HSE06@PBE gives RbAuI$_{3}$ in C2/m a calculated minimum direct band gap of 1.300 eV.

HSE06@PBE gives a (001) slab of MgSiO$_{3}$ (about 7 Å thick, with Se for the outermost O) a calculated minimum direct band gap of 2.053 eV.